formula & system & functional & remark & result \\
\hline
gas-phase silylation reaction SiCl$_4$ + SiHCl$_3$ → Si$_2$Cl$_6$ + HCl & - & transition-state theory with Eckart tunneling on PW6B95-D3(BJ)//ωB97X-D3(BJ) & not checked against measurements & log10 of the rate constant in cm³ molecule⁻¹ s⁻¹ (100 °C, high-pressure limit) -53.4; log10 of the rate constant in cm³ molecule⁻¹ s⁻¹ (200 °C, high-pressure limit) -45.2; log10 of the rate constant in cm³ molecule⁻¹ s⁻¹ (300 °C, high-pressure limit) -39.8; log10 of the rate constant in cm³ molecule⁻¹ s⁻¹ (400 °C, high-pressure limit) -36.0 \\
the gas-phase ligand exchange NbBr5 + Al(CH3)3 → Nb(CH3)Br4 + Al(CH3)2Br & - & transition-state theory with Eckart tunneling on PW6B95-D3(BJ)//ωB97X-D3(BJ) & not checked against measurements; one step's saddle wasn't found in DFT; overstated, as the saddle lies below the reactants & log10 of the rate constant in cm³ molecule⁻¹ s⁻¹ (100 °C, high-pressure limit) -9.6; log10 of the rate constant in cm³ molecule⁻¹ s⁻¹ (200 °C, high-pressure limit) -9.7; log10 of the rate constant in cm³ molecule⁻¹ s⁻¹ (300 °C, high-pressure limit) -10.4; log10 of the rate constant in cm³ molecule⁻¹ s⁻¹ (400 °C, high-pressure limit) -11.0 \\
the gas-phase reaction Si(CH3)3(NHSi(CH3)3) + SiF(OH)(OSiH3)2 → Si(CH3)3(OSiF(OSiH3)2) + Si(CH3)3(NH2) & second reactant: a molecular model of a silanol beside a fluoride; surface modeled: silica & transition-state theory with Eckart tunneling on PW6B95-D3(BJ)//ωB97X-D3(BJ) & not checked against measurements & log10 of the rate constant in cm³ molecule⁻¹ s⁻¹ (100 °C, high-pressure limit) -25.6; log10 of the rate constant in cm³ molecule⁻¹ s⁻¹ (200 °C, high-pressure limit) -24.1; log10 of the rate constant in cm³ molecule⁻¹ s⁻¹ (300 °C, high-pressure limit) -23.1; log10 of the rate constant in cm³ molecule⁻¹ s⁻¹ (400 °C, high-pressure limit) -22.5 \\
gas-phase reaction HF + cyclo[NHSiH2NHSiH2] → NH2SiH2NHSiH2F & second reactant: a molecular model of a silazane ring of two Si; surface modeled: silicon nitride & transition-state theory with Eckart tunneling on PW6B95-D3(BJ)//ωB97X-D3(BJ) & not checked against measurements; a structure keeps a stray imaginary mode & log10 of the rate constant in cm³ molecule⁻¹ s⁻¹ (100 °C, high-pressure limit) -18.1; log10 of the rate constant in cm³ molecule⁻¹ s⁻¹ (200 °C, high-pressure limit) -17.1; log10 of the rate constant in cm³ molecule⁻¹ s⁻¹ (300 °C, high-pressure limit) -16.4; log10 of the rate constant in cm³ molecule⁻¹ s⁻¹ (400 °C, high-pressure limit) -15.8 \\
formation of RhH$_3$(CO)$_3$ from RhH(CO)$_3$ and H$_2$ by gas-phase oxidative addition & - & transition-state theory with Eckart tunneling on r²SCAN-D4//ωB97X-D3(BJ) & the same calculation in ωB97M-V missed its lab check on rates; a lower saddle may exist; overstated, as the saddle lies below the reactants; may be far slower at low pressure & log10 of the rate constant in cm³ molecule⁻¹ s⁻¹ (100 °C, high-pressure limit) -11.8; log10 of the rate constant in cm³ molecule⁻¹ s⁻¹ (200 °C, high-pressure limit) -11.9; log10 of the rate constant in cm³ molecule⁻¹ s⁻¹ (300 °C, high-pressure limit) -11.9; log10 of the rate constant in cm³ molecule⁻¹ s⁻¹ (400 °C, high-pressure limit) -11.9 \\
gas-phase ligand exchange between MoCl$_4$ and SiH$_2$Cl$_2$ to form MoHCl$_3$ and SiHCl$_3$ & - & transition-state theory with Eckart tunneling on ωB97M-V//ωB97X-D3(BJ) (ωB97X-V for some structures) & not checked against measurements & log10 of the rate constant in cm³ molecule⁻¹ s⁻¹ (100 °C, high-pressure limit) -27.3; log10 of the rate constant in cm³ molecule⁻¹ s⁻¹ (200 °C, high-pressure limit) -24.7; log10 of the rate constant in cm³ molecule⁻¹ s⁻¹ (300 °C, high-pressure limit) -22.9; log10 of the rate constant in cm³ molecule⁻¹ s⁻¹ (400 °C, high-pressure limit) -21.6 \\
the gas-phase reaction MoOF4 + Si(NH2)4 → Mo(NHSi(NH2)3)(OH)F4 & second reactant: a molecular model of an amino group; surface modeled: silicon nitride & transition-state theory with Eckart tunneling on PBE0-D3(BJ)//ωB97X-D3(BJ) & not checked against measurements; another of the model's groups binds in the highest saddle, which may lie too low; part of the path wasn't followed, so the barrier may be higher & log10 of the rate constant in cm³ molecule⁻¹ s⁻¹ (100 °C, high-pressure limit) -27.0; log10 of the rate constant in cm³ molecule⁻¹ s⁻¹ (200 °C, high-pressure limit) -24.7; log10 of the rate constant in cm³ molecule⁻¹ s⁻¹ (300 °C, high-pressure limit) -23.2; log10 of the rate constant in cm³ molecule⁻¹ s⁻¹ (400 °C, high-pressure limit) -22.1 \\
gas-phase ligand exchange between WF$_6$ and SiH$_2$Cl$_2$ to form WHF$_5$ and SiHCl$_2$F & - & transition-state theory with Eckart tunneling on r²SCAN-D4//ωB97X-D3(BJ) & not checked against measurements & log10 of the rate constant in cm³ molecule⁻¹ s⁻¹ (100 °C, high-pressure limit) -28.3; log10 of the rate constant in cm³ molecule⁻¹ s⁻¹ (200 °C, high-pressure limit) -25.4; log10 of the rate constant in cm³ molecule⁻¹ s⁻¹ (300 °C, high-pressure limit) -23.5; log10 of the rate constant in cm³ molecule⁻¹ s⁻¹ (400 °C, high-pressure limit) -22.1 \\
gas-phase oxidative addition Rh(acac)(CO) + N2H4 → Rh(acac)(NH2)2(CO) & acac: acetylacetonate & transition-state theory with Eckart tunneling on ωB97M-V//ωB97X-D3(BJ) & this method missed its lab check on rates; spin-contaminated; may be far slower at low pressure & log10 of the rate constant in cm³ molecule⁻¹ s⁻¹ (100 °C, high-pressure limit) -21.9; log10 of the rate constant in cm³ molecule⁻¹ s⁻¹ (200 °C, high-pressure limit) -20.3; log10 of the rate constant in cm³ molecule⁻¹ s⁻¹ (300 °C, high-pressure limit) -19.3; log10 of the rate constant in cm³ molecule⁻¹ s⁻¹ (400 °C, high-pressure limit) -18.5 \\
gas-phase protolysis Rh(C2H4)2Cp + CH3OH → Rh(C2H4)2(CH3O) + CpH & - & transition-state theory with Eckart tunneling on PW6B95-D3(BJ)//ωB97X-D3(BJ) & the same calculation in ωB97M-V missed its lab check on rates & log10 of the rate constant in cm³ molecule⁻¹ s⁻¹ (100 °C, high-pressure limit) -33.7; log10 of the rate constant in cm³ molecule⁻¹ s⁻¹ (200 °C, high-pressure limit) -29.8; log10 of the rate constant in cm³ molecule⁻¹ s⁻¹ (300 °C, high-pressure limit) -27.2; log10 of the rate constant in cm³ molecule⁻¹ s⁻¹ (400 °C, high-pressure limit) -25.4 \\
the gas-phase reaction CoCp(CO) + SiH3OH → CoH(OSiH3)Cp(CO) & second reactant: a molecular model of a lone silanol, in its smallest model; surface modeled: silica & transition-state theory with Eckart tunneling on PBE0-D3(BJ)//ωB97X-D3(BJ) & not checked against measurements; needs a change of spin, so may be far slower & log10 of the rate constant in cm³ molecule⁻¹ s⁻¹ (100 °C, singlet path, high-pressure limit) -29.4; log10 of the rate constant in cm³ molecule⁻¹ s⁻¹ (200 °C, singlet path, high-pressure limit) -26.5; log10 of the rate constant in cm³ molecule⁻¹ s⁻¹ (300 °C, singlet path, high-pressure limit) -24.6; log10 of the rate constant in cm³ molecule⁻¹ s⁻¹ (400 °C, singlet path, high-pressure limit) -23.3 \\
addition VOCl$_3$(g) + SiH$_4$(g) → V(SiH$_3$)(OH)Cl$_3$(g) & - & transition-state theory with Eckart tunneling on PW6B95-D3(BJ)//ωB97X-D3(BJ) & not checked against measurements; may be far slower at low pressure & log10 of the rate constant in cm³ molecule⁻¹ s⁻¹ (100 °C, high-pressure limit) -35.6; log10 of the rate constant in cm³ molecule⁻¹ s⁻¹ (200 °C, high-pressure limit) -31.0; log10 of the rate constant in cm³ molecule⁻¹ s⁻¹ (300 °C, high-pressure limit) -28.0; log10 of the rate constant in cm³ molecule⁻¹ s⁻¹ (400 °C, high-pressure limit) -25.7 \\
gas-phase ligand exchange between TiBr$_4$ and SiH$_2$Cl$_2$ to form TiBr$_3$Cl and SiH$_2$BrCl & - & transition-state theory with Eckart tunneling on CCSD(T)//ωB97X-D3(BJ) & not checked against measurements; its basis overbinds saddles with such heavy atoms, so the barrier is probably too low & log10 of the rate constant in cm³ molecule⁻¹ s⁻¹ (100 °C, high-pressure limit) -30.0; log10 of the rate constant in cm³ molecule⁻¹ s⁻¹ (200 °C, high-pressure limit) -26.7; log10 of the rate constant in cm³ molecule⁻¹ s⁻¹ (300 °C, high-pressure limit) -24.5; log10 of the rate constant in cm³ molecule⁻¹ s⁻¹ (400 °C, high-pressure limit) -23.0 \\
the gas-phase reaction RuO4 + B(OH)(OSiH3)2 → RuO3(OB(OSiH3)2)(OH) & second reactant: a molecular model of boron's hydroxyl; surface modeled: silica & transition-state theory with Eckart tunneling on PBE0-D3(BJ)//ωB97X-D3(BJ) & not checked against measurements & log10 of the rate constant in cm³ molecule⁻¹ s⁻¹ (100 °C, high-pressure limit) -30.9; log10 of the rate constant in cm³ molecule⁻¹ s⁻¹ (200 °C, high-pressure limit) -27.5; log10 of the rate constant in cm³ molecule⁻¹ s⁻¹ (300 °C, high-pressure limit) -25.2; log10 of the rate constant in cm³ molecule⁻¹ s⁻¹ (400 °C, high-pressure limit) -23.6 \\
gas-phase oxygen atom transfer (OAT) reaction of RhCl(CO) with N$_2$O forming RhOCl(CO) and N$_2$ & - & transition-state theory with Eckart tunneling on ωB97M-V//ωB97X-D3(BJ) & this method missed its lab check on rates & log10 of the rate constant in cm³ molecule⁻¹ s⁻¹ (100 °C, high-pressure limit) -25.8; log10 of the rate constant in cm³ molecule⁻¹ s⁻¹ (200 °C, high-pressure limit) -23.0; log10 of the rate constant in cm³ molecule⁻¹ s⁻¹ (300 °C, high-pressure limit) -21.1; log10 of the rate constant in cm³ molecule⁻¹ s⁻¹ (400 °C, high-pressure limit) -19.8 \\
gas-phase ligand exchange between MoO$_2$Br$_2$ and Al(CH$_3$)$_3$ to form MoO$_2$(CH$_3$)Br and Al(CH$_3$)$_2$Br & - & transition-state theory with Eckart tunneling on PW6B95-D3(BJ)//ωB97X-D3(BJ) & not checked against measurements; overstated, as the saddle lies below the reactants & log10 of the rate constant in cm³ molecule⁻¹ s⁻¹ (100 °C, high-pressure limit) -10.2; log10 of the rate constant in cm³ molecule⁻¹ s⁻¹ (200 °C, high-pressure limit) -11.2; log10 of the rate constant in cm³ molecule⁻¹ s⁻¹ (300 °C, high-pressure limit) -11.9; log10 of the rate constant in cm³ molecule⁻¹ s⁻¹ (400 °C, high-pressure limit) -12.3 \\
addition RuOF$_4$(g) + NH$_3$(g) → Ru(NH$_2$)(OH)F$_4$(g) & - & transition-state theory with Eckart tunneling on PW6B95-D3(BJ)//ωB97X-D3(BJ) & not checked against measurements; spin-contaminated; needs a change of spin, so may be far slower; may be far slower at low pressure & log10 of the rate constant in cm³ molecule⁻¹ s⁻¹ (100 °C, triplet path, high-pressure limit) -24.6; log10 of the rate constant in cm³ molecule⁻¹ s⁻¹ (200 °C, triplet path, high-pressure limit) -22.3; log10 of the rate constant in cm³ molecule⁻¹ s⁻¹ (300 °C, triplet path, high-pressure limit) -20.6; log10 of the rate constant in cm³ molecule⁻¹ s⁻¹ (400 °C, triplet path, high-pressure limit) -19.3 \\
the gas-phase ligand exchange AlH(CH3)2 + Si2H6 → AlH2(CH3) + CH3SiH2SiH3 & - & transition-state theory with Eckart tunneling on PBE0-D3(BJ)//ωB97X-D3(BJ) & not checked against measurements & log10 of the rate constant in cm³ molecule⁻¹ s⁻¹ (100 °C, high-pressure limit) -25.8; log10 of the rate constant in cm³ molecule⁻¹ s⁻¹ (200 °C, high-pressure limit) -23.5; log10 of the rate constant in cm³ molecule⁻¹ s⁻¹ (300 °C, high-pressure limit) -21.9; log10 of the rate constant in cm³ molecule⁻¹ s⁻¹ (400 °C, high-pressure limit) -20.8 \\
gas-phase ligand exchange Ru(C2H5)Cp(CO)2 + SiH2Cl2 → RuHCp(CO)2 + SiHCl2CH2CH3 & - & transition-state theory with Eckart tunneling on r²SCAN-D4//ωB97X-D3(BJ) & not checked against measurements; part of the path wasn't followed, so the barrier may be higher & log10 of the rate constant in cm³ molecule⁻¹ s⁻¹ (100 °C, high-pressure limit) -40.0; log10 of the rate constant in cm³ molecule⁻¹ s⁻¹ (200 °C, high-pressure limit) -34.9; log10 of the rate constant in cm³ molecule⁻¹ s⁻¹ (300 °C, high-pressure limit) -31.5; log10 of the rate constant in cm³ molecule⁻¹ s⁻¹ (400 °C, high-pressure limit) -29.1 \\
addition MoO$_2$Cl$_2$(g) + H$_2$O(g) → MoO(OH)$_2$Cl$_2$(g) & - & transition-state theory with Eckart tunneling on r²SCAN-D4//ωB97X-D3(BJ) & not checked against measurements; may be far slower at low pressure & log10 of the rate constant in cm³ molecule⁻¹ s⁻¹ (100 °C, high-pressure limit) -21.3; log10 of the rate constant in cm³ molecule⁻¹ s⁻¹ (200 °C, high-pressure limit) -19.8; log10 of the rate constant in cm³ molecule⁻¹ s⁻¹ (300 °C, high-pressure limit) -18.8; log10 of the rate constant in cm³ molecule⁻¹ s⁻¹ (400 °C, high-pressure limit) -18.0 \\
gas-phase reaction between SiCl$_4$ and SiF$_2$ yielding the insertion product SiCl$_3$SiClF$_2$ & - & transition-state theory with Eckart tunneling on PBE0-D3(BJ)//ωB97X-D3(BJ) & the same calculation in ωB97M-V missed its lab check on rates; may be far slower at low pressure & log10 of the rate constant in cm³ molecule⁻¹ s⁻¹ (100 °C, high-pressure limit) -21.7; log10 of the rate constant in cm³ molecule⁻¹ s⁻¹ (200 °C, high-pressure limit) -20.1; log10 of the rate constant in cm³ molecule⁻¹ s⁻¹ (300 °C, high-pressure limit) -19.1; log10 of the rate constant in cm³ molecule⁻¹ s⁻¹ (400 °C, high-pressure limit) -18.3 \\
gas-phase reaction HfCp2Cl2 + Si(OH)2(OSiH3)2 → Hf(OSi(OH)(OSiH3)2)CpCl2 + CpH & second reactant: a molecular model of a geminal silanol; surface modeled: silica & transition-state theory with Eckart tunneling on PBE0-D3(BJ)//ωB97X-D3(BJ) & not checked against measurements & log10 of the rate constant in cm³ molecule⁻¹ s⁻¹ (100 °C, high-pressure limit) -22.0; log10 of the rate constant in cm³ molecule⁻¹ s⁻¹ (200 °C, high-pressure limit) -21.2; log10 of the rate constant in cm³ molecule⁻¹ s⁻¹ (300 °C, high-pressure limit) -20.6; log10 of the rate constant in cm³ molecule⁻¹ s⁻¹ (400 °C, high-pressure limit) -20.1 \\
gas-phase reaction Si(CH3)3(NHSi(CH3)3) + Si(OH)(OSiH3)3 → Si(CH3)3(OSi(OSiH3)3) + Si(CH3)3(NH2) & second reactant: a molecular model of a lone silanol; surface modeled: silica & transition-state theory with Eckart tunneling on ωB97M-V//ωB97X-D3(BJ) & not checked against measurements & log10 of the rate constant in cm³ molecule⁻¹ s⁻¹ (100 °C, high-pressure limit) -26.1; log10 of the rate constant in cm³ molecule⁻¹ s⁻¹ (200 °C, high-pressure limit) -24.6; log10 of the rate constant in cm³ molecule⁻¹ s⁻¹ (300 °C, high-pressure limit) -23.6; log10 of the rate constant in cm³ molecule⁻¹ s⁻¹ (400 °C, high-pressure limit) -22.8 \\
the gas-phase reaction Si(CH3)2(N(CH3)2)2 + SiH(OSiH3)3 → Si(CH3)2(N(CH3)2)(Si(OSiH3)3) + HN(CH3)2 & second reactant: a molecular model of a hydride; surface modeled: silica & transition-state theory with Eckart tunneling on PBE0-D3(BJ)//ωB97X-D3(BJ) & not checked against measurements & log10 of the rate constant in cm³ molecule⁻¹ s⁻¹ (100 °C, high-pressure limit) -41.3; log10 of the rate constant in cm³ molecule⁻¹ s⁻¹ (200 °C, high-pressure limit) -36.0; log10 of the rate constant in cm³ molecule⁻¹ s⁻¹ (300 °C, high-pressure limit) -32.5; log10 of the rate constant in cm³ molecule⁻¹ s⁻¹ (400 °C, high-pressure limit) -30.0 \\
gas-phase silylation reaction MoBr$_4$ + SiH$_4$ → Mo(SiH$_3$)Br$_3$ + HBr & - & transition-state theory with Eckart tunneling on PBE0-D3(BJ)//ωB97X-D3(BJ) & not checked against measurements & log10 of the rate constant in cm³ molecule⁻¹ s⁻¹ (100 °C, high-pressure limit) -27.7; log10 of the rate constant in cm³ molecule⁻¹ s⁻¹ (200 °C, high-pressure limit) -24.4; log10 of the rate constant in cm³ molecule⁻¹ s⁻¹ (300 °C, high-pressure limit) -22.2; log10 of the rate constant in cm³ molecule⁻¹ s⁻¹ (400 °C, high-pressure limit) -20.6 \\
the gas-phase oxidative addition Pt(acac)2 + H2O → PtH(acac)2(OH) & acac: acetylacetonate & transition-state theory with Eckart tunneling on r²SCAN-D4//ωB97X-D3(BJ) & the same calculation in ωB97M-V missed its lab check on rates; may be far slower at low pressure & log10 of the rate constant in cm³ molecule⁻¹ s⁻¹ (100 °C, high-pressure limit) -36.6; log10 of the rate constant in cm³ molecule⁻¹ s⁻¹ (200 °C, high-pressure limit) -31.7; log10 of the rate constant in cm³ molecule⁻¹ s⁻¹ (300 °C, high-pressure limit) -28.4; log10 of the rate constant in cm³ molecule⁻¹ s⁻¹ (400 °C, high-pressure limit) -26.0 \\
gas-phase oxidative addition MoCp2 + CH4 → MoH(CH3)Cp2 & - & transition-state theory with Eckart tunneling on PBE0-D3(BJ)//ωB97X-D3(BJ) & the same calculation in ωB97M-V missed its lab check on rates; needs a change of spin, so may be far slower; may be far slower at low pressure & log10 of the rate constant in cm³ molecule⁻¹ s⁻¹ (100 °C, singlet path, high-pressure limit) -22.3; log10 of the rate constant in cm³ molecule⁻¹ s⁻¹ (200 °C, singlet path, high-pressure limit) -20.6; log10 of the rate constant in cm³ molecule⁻¹ s⁻¹ (300 °C, singlet path, high-pressure limit) -19.4; log10 of the rate constant in cm³ molecule⁻¹ s⁻¹ (400 °C, singlet path, high-pressure limit) -18.5 \\
gas-phase ligand exchange between IrF$_6$ and Al(C$_2$H$_5$)$_3$ to form Ir(C$_2$H$_5$)F$_5$ and Al(C$_2$H$_5$)$_2$F & - & transition-state theory with Eckart tunneling on PBE0-D3(BJ)//ωB97X-D3(BJ) & not checked against measurements; in ωB97M-V at 300 °C it's limited by collisions, so only an upper bound; overstated, as the saddle lies below the reactants; the pair may be trapped as a complex; strong spin-orbit coupling is left out & log10 of the rate constant in cm³ molecule⁻¹ s⁻¹ (100 °C, high-pressure limit) -9.6; log10 of the rate constant in cm³ molecule⁻¹ s⁻¹ (200 °C, high-pressure limit) -9.6; log10 of the rate constant in cm³ molecule⁻¹ s⁻¹ (300 °C, high-pressure limit) -9.5; log10 of the rate constant in cm³ molecule⁻¹ s⁻¹ (400 °C, high-pressure limit) -9.5 \\
gas-phase silylation reaction MoI$_4$ + SiH$_4$ → Mo(SiH$_3$)I$_3$ + HI & - & transition-state theory with Eckart tunneling on ωB97M-V//ωB97X-D3(BJ) & not checked against measurements & log10 of the rate constant in cm³ molecule⁻¹ s⁻¹ (100 °C, high-pressure limit) -29.7; log10 of the rate constant in cm³ molecule⁻¹ s⁻¹ (200 °C, high-pressure limit) -25.9; log10 of the rate constant in cm³ molecule⁻¹ s⁻¹ (300 °C, high-pressure limit) -23.4; log10 of the rate constant in cm³ molecule⁻¹ s⁻¹ (400 °C, high-pressure limit) -21.6 \\
gas-phase reaction between SiH$_3$CH$_3$ and SiH$_2$ yielding the insertion product CH$_3$SiH$_2$SiH$_3$ & - & transition-state theory with Eckart tunneling on PBE0-D3(BJ)//ωB97X-D3(BJ) & the same calculation in ωB97M-V missed its lab check on rates; in ωB97M-V at 300 °C it's limited by collisions, so only an upper bound; overstated, as the saddle lies below the reactants; may be far slower at low pressure & log10 of the rate constant in cm³ molecule⁻¹ s⁻¹ (100 °C, high-pressure limit) -9.3; log10 of the rate constant in cm³ molecule⁻¹ s⁻¹ (200 °C, high-pressure limit) -9.2; log10 of the rate constant in cm³ molecule⁻¹ s⁻¹ (300 °C, high-pressure limit) -9.2; log10 of the rate constant in cm³ molecule⁻¹ s⁻¹ (400 °C, high-pressure limit) -9.2 \\
gas-phase reaction RuO4 + Si(NH2)4 → RuO3(NHSi(NH2)3)(OH) & second reactant: a molecular model of an amino group; surface modeled: silicon nitride & transition-state theory with Eckart tunneling on r²SCAN-D4//ωB97X-D3(BJ) & not checked against measurements; spin-contaminated; part of the path wasn't followed, so the barrier may be higher & log10 of the rate constant in cm³ molecule⁻¹ s⁻¹ (100 °C, high-pressure limit) -27.6; log10 of the rate constant in cm³ molecule⁻¹ s⁻¹ (200 °C, high-pressure limit) -24.7; log10 of the rate constant in cm³ molecule⁻¹ s⁻¹ (300 °C, high-pressure limit) -22.8; log10 of the rate constant in cm³ molecule⁻¹ s⁻¹ (400 °C, high-pressure limit) -21.4 \\
formation of CuH$_2$I from CuI and H$_2$ by gas-phase oxidative addition & - & transition-state theory with Eckart tunneling on CCSD(T)//ωB97X-D3(BJ) & the same calculation in ωB97M-V missed its lab check on rates; a large T1 diagnostic; needs a change of spin, so may be far slower; may be far slower at low pressure; a path in another spin may be far faster; its basis overbinds saddles with such heavy atoms, so the barrier is probably too low & log10 of the rate constant in cm³ molecule⁻¹ s⁻¹ (100 °C, triplet path, high-pressure limit) -56.2; log10 of the rate constant in cm³ molecule⁻¹ s⁻¹ (200 °C, triplet path, high-pressure limit) -46.5; log10 of the rate constant in cm³ molecule⁻¹ s⁻¹ (300 °C, triplet path, high-pressure limit) -40.1; log10 of the rate constant in cm³ molecule⁻¹ s⁻¹ (400 °C, triplet path, high-pressure limit) -35.6 \\